First-principles data

the reaction 8/3 CoAl(s) + Co(acac)2(g) → 4/3 Al2O3(s) + 11/3 Co(s) + 13/2 C(s) + 7/2 CH4(g), acac: acetylacetonate
functional: r²SCAN+rVV10//rev-vdW-DF2
remark: this method missed its lab check, putting depositions too far uphill
electronic reaction energy: -14.50 eV
reaction free energy with each gas at 1 bar (200 °C): -15.63 eV
reaction free energy with each gas at 1 bar (300 °C): -15.82 eV
reaction free energy with each gas at 1 bar (400 °C): -15.98 eV

reaction MoBr4(gas) + 8 SiH3Cl(gas) ⟶ MoSi2(solid) + 2 SiBr2(gas) + 4 SiCl2(gas) + 12 H2(gas)
functional: RPBE//rev-vdW-DF2
remark: this method missed its lab check, putting depositions too far uphill
electronic reaction energy: 4.50 eV
reaction free energy with each gas at 1 bar (200 °C): -1.23 eV
reaction free energy with each gas at 1 bar (300 °C): -2.29 eV
reaction free energy with each gas at 1 bar (400 °C): -3.36 eV

reaction 1/2 [RuF5]2(g) + 5 Al(CH3)3(g) → Ru(s) + 5 Al(CH3)2F(g) + 5 CH3(g)
functional: RPBE//rev-vdW-DF2
remark: this method missed its lab check, putting depositions too far uphill
electronic reaction energy: -2.01 eV
reaction free energy with each gas at 1 bar (200 °C): -5.64 eV
reaction free energy with each gas at 1 bar (300 °C): -6.30 eV
reaction free energy with each gas at 1 bar (400 °C): -6.96 eV

reaction 3 RhF6(g) + 17/6 Si3H8(g) → Rh3Si4(s) + 9/2 SiF4(g) + 34/3 H2(g)
functional: optB88-vdW//rev-vdW-DF2
remark: this method missed its lab check, putting depositions too far uphill
electronic reaction energy: -50.51 eV
reaction free energy with each gas at 1 bar (200 °C): -55.46 eV
reaction free energy with each gas at 1 bar (300 °C): -56.40 eV
reaction free energy with each gas at 1 bar (400 °C): -57.35 eV

reaction Ir(Me-amd)(CO)2(g) + 1/2 O3(g) → Ir(s) + CH3NC(CH3)NCH2(g) + 2 CO(g) + 1/2 O2(g) + 1/2 H2O(g), Me-amd: N,N'-dimethylacetamidinate
functional: RPBE//rev-vdW-DF2
remark: this method missed its lab check, putting depositions too far uphill
electronic reaction energy: 0.61 eV
reaction free energy with each gas at 1 bar (200 °C): -1.27 eV
reaction free energy with each gas at 1 bar (300 °C): -1.62 eV
reaction free energy with each gas at 1 bar (400 °C): -1.97 eV

reaction 1/2 [RhCl(PF3)2]2(g) + 1/2 chd(g) → Rh(s) + 1/2 C6H6(g) + 2 PF3(g) + HCl(g), chd: 1,3-cyclohexadiene
functional: r²SCAN+rVV10//rev-vdW-DF2
remark: this method missed its lab check, putting depositions too far uphill
electronic reaction energy: 1.56 eV
reaction free energy with each gas at 1 bar (200 °C): -0.49 eV
reaction free energy with each gas at 1 bar (300 °C): -0.86 eV
reaction free energy with each gas at 1 bar (400 °C): -1.23 eV

net reaction Mo(CH2CHCH2)4(gas) + 8 O3(gas) → Mo(solid) + 12 CO2(gas) + 10 H2(gas)
functional: rev-vdW-DF2
remark: this method missed its lab check, putting depositions too far uphill
electronic reaction energy: -58.34 eV
reaction free energy with each gas at 1 bar (200 °C): -67.73 eV
reaction free energy with each gas at 1 bar (300 °C): -69.38 eV
reaction free energy with each gas at 1 bar (400 °C): -71.05 eV

reaction CH3CH2I(g) → C(s) + CH4(g) + HI(g)
functional: RPBE//rev-vdW-DF2
remark: not checked against measurements
electronic reaction energy: -0.18 eV
reaction free energy with each gas at 1 bar (200 °C): -0.86 eV
reaction free energy with each gas at 1 bar (300 °C): -0.97 eV
reaction free energy with each gas at 1 bar (400 °C): -1.08 eV

the reaction Co(Me-amd)2(g) + Si2H6(g) → CoSi2(s) + HMe-amd(g) + CH3NCNCH3(g) + 1/2 C2H4(g) + 3 H2(g), HMe-amd: N,N'-dimethylacetamidine, Me-amd: N,N'-dimethylacetamidinate
functional: rev-vdW-DF2
remark: this method missed its lab check, putting depositions too far uphill
electronic reaction energy: -1.50 eV
reaction free energy with each gas at 1 bar (200 °C): -3.58 eV
reaction free energy with each gas at 1 bar (300 °C): -3.98 eV
reaction free energy with each gas at 1 bar (400 °C): -4.37 eV

reaction 3 CoSi(s) + CoH(PF3)4(g) → 4 CoP(s) + 3 SiF4(g) + 1/2 H2(g)
functional: optB88-vdW//rev-vdW-DF2
remark: this method missed its lab check, putting depositions too far uphill
electronic reaction energy: -9.64 eV
reaction free energy with each gas at 1 bar (200 °C): -11.34 eV
reaction free energy with each gas at 1 bar (300 °C): -11.66 eV
reaction free energy with each gas at 1 bar (400 °C): -11.97 eV

reaction NbH3Cp2(g) + 2 SiHCl3(g) + 11/6 H2(g) → NbSi2(s) + CpH(g) + 5/3 CH3CCH(g) + 6 HCl(g)
functional: RPBE//rev-vdW-DF2
remark: this method missed its lab check, putting depositions too far uphill
electronic reaction energy: 5.24 eV
reaction free energy with each gas at 1 bar (200 °C): 2.32 eV
reaction free energy with each gas at 1 bar (300 °C): 1.71 eV
reaction free energy with each gas at 1 bar (400 °C): 1.11 eV

reaction 2 Rh(CH2CHCH2)(CO)2(g) + 9 AlH(CH3)2(g) → Rh2Al9(s) + 3 C2H2(g) + 4 CO(g) + 2 H2(g) + 9 CH3(g) + 9 CH4(g)
functional: r²SCAN+rVV10//rev-vdW-DF2
remark: this method missed its lab check, putting depositions too far uphill
electronic reaction energy: 7.70 eV
reaction free energy with each gas at 1 bar (200 °C): -1.12 eV
reaction free energy with each gas at 1 bar (300 °C): -2.84 eV
reaction free energy with each gas at 1 bar (400 °C): -4.51 eV

reaction Co(acac)2(g) + 3 AlH(CH3)2(g) → CoAl(s) + 2 AlH2(CH3)(g) + 2 CH2CCHCCH(g) + 4 CO(g) + 17/2 H2(g), acac: acetylacetonate
functional: rev-vdW-DF2
remark: this method missed its lab check, putting depositions too far uphill
electronic reaction energy: 14.94 eV
reaction free energy with each gas at 1 bar (200 °C): 4.71 eV
reaction free energy with each gas at 1 bar (300 °C): 3.02 eV
reaction free energy with each gas at 1 bar (400 °C): 1.32 eV

reaction Ni(Me-amd)2(g) + 2 SiH3N(CH3)2(g) → NiSi2(s) + 2 HMe-amd(g) + 2 CH3NCH2(g) + 3 H2(g), HMe-amd: N,N'-dimethylacetamidine, Me-amd: N,N'-dimethylacetamidinate
functional: r²SCAN+rVV10//rev-vdW-DF2
remark: this method missed its lab check, putting depositions too far uphill
electronic reaction energy: 0.44 eV
reaction free energy with each gas at 1 bar (200 °C): -2.22 eV
reaction free energy with each gas at 1 bar (300 °C): -2.72 eV
reaction free energy with each gas at 1 bar (400 °C): -3.22 eV

reaction Ni(CH2CHCH2)Cp(g) + SiH2Cl2(g) → NiSi(s) + 8/5 CpH(g) + 1/5 H2(g) + 2 HCl(g)
functional: rev-vdW-DF2
remark: this method missed its lab check, putting depositions too far uphill
electronic reaction energy: 0.17 eV
reaction free energy with each gas at 1 bar (200 °C): -0.99 eV
reaction free energy with each gas at 1 bar (300 °C): -1.21 eV
reaction free energy with each gas at 1 bar (400 °C): -1.42 eV

reaction Ta((CH3)3CN)(N(CH3)2)3(g) + 2 SiCl4(g) + 1/2 H2(g) → TaSi2(s) + CH3C(CH2)CH3(g) + 2 CH3NCH2(g) + 2 HCN(g) + 8 HCl(g)
functional: rev-vdW-DF2
remark: this method missed its lab check, putting depositions too far uphill
electronic reaction energy: 12.69 eV
reaction free energy with each gas at 1 bar (200 °C): 4.84 eV
reaction free energy with each gas at 1 bar (300 °C): 3.43 eV
reaction free energy with each gas at 1 bar (400 °C): 2.01 eV

WSi2(s) formation via WCl6(g) + 5/3 Si3H8(g) → WSi2(s) + 3 SiCl2(g) + 20/3 H2(g)
functional: rev-vdW-DF2
remark: this method missed its lab check, putting depositions too far uphill
electronic reaction energy: -0.94 eV
reaction free energy with each gas at 1 bar (200 °C): -5.38 eV
reaction free energy with each gas at 1 bar (300 °C): -6.21 eV
reaction free energy with each gas at 1 bar (400 °C): -7.04 eV

reaction TiCpCl3(g) + 10 SiHCl3(g) → TiSi2(s) + 7 SiCl4(g) + SiCl2(g) + 5/2 C2H4(g) + H2(g) + 3 HCl(g)
functional: optB88-vdW//rev-vdW-DF2
remark: this method missed its lab check, putting depositions too far uphill
electronic reaction energy: 5.10 eV
reaction free energy with each gas at 1 bar (200 °C): 3.39 eV
reaction free energy with each gas at 1 bar (300 °C): 3.02 eV
reaction free energy with each gas at 1 bar (400 °C): 2.66 eV

the reaction 2 Al(CH3CH(CH2)CH3)3(g) + Cu(acac)2(g) → CuAl2(s) + 2 Hacac(g) + 6 CH3C(CH2)CH3(g) + 2 H2(g), Hacac: acetylacetone (enol), acac: acetylacetonate
functional: r²SCAN+rVV10//rev-vdW-DF2
remark: this method missed its lab check, putting depositions too far uphill
electronic reaction energy: 3.17 eV
reaction free energy with each gas at 1 bar (200 °C): -2.64 eV
reaction free energy with each gas at 1 bar (300 °C): -3.70 eV
reaction free energy with each gas at 1 bar (400 °C): -4.75 eV

reaction Ti(CH3)Cl3(g) + [AlCl3]2(g) + 7/2 H2(g) → TiAl(s) + Al(CH3)Cl2(g) + 7 HCl(g)
functional: rev-vdW-DF2
remark: this method missed its lab check, putting depositions too far uphill
electronic reaction energy: 7.84 eV
reaction free energy with each gas at 1 bar (200 °C): 6.03 eV
reaction free energy with each gas at 1 bar (300 °C): 5.65 eV
reaction free energy with each gas at 1 bar (400 °C): 5.28 eV

reaction ScCp2Cl(g) + 11/2 [AlH(CH3)2]2(g) → Al3Sc(s) + 2 AlCp(g) + 5 Al(CH3)3(g) + AlCl(g) + 2 H2(g) + 7 CH4(g)
functional: r²SCAN+rVV10//rev-vdW-DF2
remark: this method missed its lab check, putting depositions too far uphill
electronic reaction energy: 4.40 eV
reaction free energy with each gas at 1 bar (200 °C): -1.93 eV
reaction free energy with each gas at 1 bar (300 °C): -3.24 eV
reaction free energy with each gas at 1 bar (400 °C): -4.53 eV

reaction 3 Ir(Me-amd)(CO)2(g) + 5/2 Si2H6(g) → Ir3Si5(s) + 3 CH3CHNCH3(g) + 3 HCN(g) + 6 CO(g) + 9 H2(g), Me-amd: N,N'-dimethylacetamidinate
functional: RPBE//rev-vdW-DF2
remark: this method missed its lab check, putting depositions too far uphill
electronic reaction energy: 3.14 eV
reaction free energy with each gas at 1 bar (200 °C): -7.42 eV
reaction free energy with each gas at 1 bar (300 °C): -9.32 eV
reaction free energy with each gas at 1 bar (400 °C): -11.23 eV

reaction Cu(acac)2(g) + 7/2 [AlH(CH3)2]2(g) → CuAl(s) + Al(acac)(CH3)2(g) + AlH2(acac)(g) + 4 Al(CH3)3(g) + 5/2 H2(g), acac: acetylacetonate
functional: rev-vdW-DF2
remark: this method missed its lab check, putting depositions too far uphill
electronic reaction energy: -2.48 eV
reaction free energy with each gas at 1 bar (200 °C): -5.47 eV
reaction free energy with each gas at 1 bar (300 °C): -6.03 eV
reaction free energy with each gas at 1 bar (400 °C): -6.60 eV

reaction Ti(C6H6)2(g) + 3 AlH3(N(CH3)3)(g) → Al3Ti(s) + C6H6(g) + 3 N(CH3)3(g) + 9/4 C2H4(g) + 3/2 CH4(g)
functional: r²SCAN+rVV10//rev-vdW-DF2
remark: this method missed its lab check, putting depositions too far uphill
electronic reaction energy: -2.82 eV
reaction free energy with each gas at 1 bar (200 °C): -4.87 eV
reaction free energy with each gas at 1 bar (300 °C): -5.40 eV
reaction free energy with each gas at 1 bar (400 °C): -5.92 eV

reaction Ni(PF3)4(g) + Al(CH3)3(g) → NiAl(s) + 4 PF3(g) + 3/2 C2H6(g)
functional: rev-vdW-DF2
remark: this method missed its lab check, putting depositions too far uphill
electronic reaction energy: -0.35 eV
reaction free energy with each gas at 1 bar (200 °C): -2.69 eV
reaction free energy with each gas at 1 bar (300 °C): -3.14 eV
reaction free energy with each gas at 1 bar (400 °C): -3.58 eV

the reaction 5 Al(C2H5)3(g) + TaCl5(g) → Ta(s) + 5 Al(C2H5)2Cl(g) + 5/2 C2H4(g) + 5/2 C2H6(g)
functional: r²SCAN+rVV10//rev-vdW-DF2
remark: this method missed its lab check, putting depositions too far uphill
electronic reaction energy: -1.63 eV
reaction free energy with each gas at 1 bar (200 °C): -4.38 eV
reaction free energy with each gas at 1 bar (300 °C): -4.94 eV
reaction free energy with each gas at 1 bar (400 °C): -5.47 eV